hexagonal Nb3VC2N2 (P-6m2) / PET-MAD-S 1.6 (machine-learned potential) / formation energy -0.83 eV/atom
ε-W2C, Cl_C center (site 1 of 2), 1 of 9 replaced / r2SCAN meta-GGA / substitution energy 5.89 eV
rutile GeO2, (001) facet, 4.4 Å thick film / MS2 / electron affinity 6.37 eV
orthorhombic PdSi, (100) facet, 5.6 Å thick film / DFT (PBEsol) / density of states within about 0.2 eV of the Fermi level 0.440 states/eV per atom
monoclinic SnGeSi2O8 (C2) / DFT (PBE) / volume 16.2 Å³/atom
orthorhombic Cs2CuNbSe4 (Fddd) / DFT (PBEsol) / calculated band gap 1.66 eV
orthorhombic Hf3SnO8 (Immm), V_O (q = 0) center (site 1 of 3), cell size N_atoms = 24 / PBE0@PBE / calculated widest gap near the Fermi level 3.908 eV / calculated gap between filled and empty levels 3.908 eV
α-GeSe (Pnma), sheet, 1 layer / PET-OMat-S (machine-learned potential) (remark: doubtful: it includes the strain energy of another functional's geometry) / formation energy -0.20 eV/atom